Simulation summary

formula, system, functional, remark, result
"breakup of surface-bound SiHI into surface-bound SiH and I fragments on (021)-oriented, Si-terminated C49 TiSi₂ (crystal axes chosen so that a < c < b)", -, r2SCAN+rVV10//rev-vdW-DF2, not checked against measurements, energy of reaction with all species adsorbed separately -0.82 eV
wurtzite-type CoO(0001) surface with a bridging OH coverage of 5.7 nm⁻² (model of the native oxide of Co), "MoCl5 adsorbed on a full inhibitor layer of acetylacetone (enol) (bound by Hacac + OH* → C5H7O2* + H2O; 2.8 per nm²), simulation cell cross-section 1.40 nm²", r2SCAN+rVV10, "a surface atom is drawn up, over an unknown barrier", "shortest Cl–Co distance between the molecule and the surface (Cl in the molecule, Co in the surface) 2.35 angstrom; shortest Mo–O distance between the molecule and the surface (Mo in the molecule, O in the surface) 1.68 angstrom; vertical distance of the precursor's Mo above the undisturbed layer's highest heavy atom -0.2 angstrom; net charge of the adsorbed molecule by Bader charge analysis -0.81 e"
HfO₂/SiO₂ gate stack on Si(001), "Si dangling bond (backed by two Si and one O) (charge -1; 0.1 Å into the Si from the Si/SiO2 interface at the channel's lower face; nearest its centre are Si at 0.0 Å, O at 1.7 Å and Si at 2.4 Å) in a stack", PBEsol on HSE06 geometries, atoms' shifts narrowly missed their lab check; one small model of the interface, defect-induced initial-state O 1s core-level shift for one atom 4.4 Å from the defect center -0.25 eV
gaseous MoOClI, name: chloroiodooxomolybdenum, ωB97M-V//ωB97X-D3(BJ), -, Mo 4d character of the excess-electron orbital in the relaxed anion 77 %; Mo 5s character of the excess-electron orbital in the relaxed anion 18 %; rms radius of the anion orbital holding the extra electron after geometry relaxation 1.5 angstrom
tetragonal (P42/nmc) HfO2 with Sc on 6.25% of the cation sites and compensating vacancies on 1.56% of the O sites, "clamped to the polar phase's (111) plane at 0% biaxial strain, in its own lowest orientation, one quasi-random Hf30Sc2O63 cell", r2SCAN+rVV10, "this method missed its lab check; the tetragonal cell is distorted, and is tetragonal only on average", "one third of the trace of the static dielectric tensor at fixed strain 29.1; static ε^S33 in the film frame, fourfold axis at ~55° to the film normal 26.9; smallest principal component of the clamped static dielectric tensor 20.3; intermediate principal static dielectric constant at constant strain 28.3; maximum principal value of the clamped static dielectric tensor (constant strain) 38.8"
the gas-phase dissociative electron attachment e⁻ + SnF2(NH2)2 → SnF(NH2)2 + F⁻, -, PBE0-D3(BJ)//ωB97X-D3(BJ), not checked against measurements, thermodynamic threshold (T = 0 K) 1.47 eV
Hf + Pt system (two neutral atoms in free space), "lowest state found, referenced to the free atoms", scalar-relativistic r2SCAN, not checked against measurements, pair interaction energy at an interatomic distance of 1 Å 281.3 eV
"one Ir atom on free-standing monolayer 1H-WS2 with two S vacancies, one in each face and as close as they can be", "where it lands, in a periodic sheet of 79 atoms", r2SCAN+rVV10, -, E_HOMO vs. vacuum level on the side with the atom -5.39 eV; E_LUMO vs. vacuum level on the side with the atom -4.77 eV
amorphous form of In₂O₃, "O atom (neighbours In at 2.09 Å (which has 5 O), In at 2.12 Å (5 O), In at 2.21 Å (6 O)), undefected host, quenched structure no. 3, broadening width 1 eV, energies corrected to reproduce the experimental peak in ZnO", r2SCAN with a full core hole, such values missed their lab check; a learned potential made the glass, "O K-edge XANES onset energy at σ = 0.25 Mb 530.83 eV; center of mass of the O K-edge XAS spectrum between 528 and 548 eV 537.70 eV; E_peak (O K-edge XAS, peak 1 of 3) 533.4 eV; energy position of oxygen K-edge XANES peak 2 of 3 536.1 eV; hν at O K-edge XAS peak 3 of 3 543.3 eV"
a-Al₂O₃ (7.2 OH/nm²), "reaction [CH3S]* + MoO2Cl2 → Cl* + [CH3S]MoO2Cl at a full inhibitor layer of methanethiol (bound by MeSH + OH* → CH3S* + H2O; 4.5 per nm²), simulation cell cross-section 1.11 nm²", rev-vdW-DF2//r2SCAN+rVV10, not checked against measurements; one patch of a glass that a learned potential made; the slab has a lower form, ΔEr for forming the adsorbed products from the non-interacting reactants -0.92 eV; net reaction energy with reactants and products at infinite separation -0.31 eV
HF-aided aqueous reaction of water with the SiO₂ model cluster SiF₃-OSiH₃ that breaks the Si–O bond, "3 extra explicit H2O, [etchant] = 1 M, associative pathway", ωB97M-V/C-PCM//B3LYP-D4, "this method missed its lab check; in ωB97M-V/SMD it lies below a neighboring minimum, so is no barrier from that side", free energy of the third transition state (2 hydrogen transfers) relative to the isolated reactants at 25 °C 43.6 kJ mol⁻¹
zinc-blende GaP, "oxygen incorporated on the phosphorus sublattice (OP), charge 0, spin 1/2, about C3v symmetry, nucleus: P with 4 Ga at 2.36 Å, 5.95 Å from the atom with the most spin, mean of 3 alike", HSE06 hybrid DFT, the isotropic part lacks core polarization, ³¹P principal hyperfine coupling constant (smallest in magnitude) 46.4 MHz; ³¹P principal hyperfine coupling constant (intermediate in magnitude) 47.3 MHz; ³¹P A-tensor principal component of greatest magnitude 61.8 MHz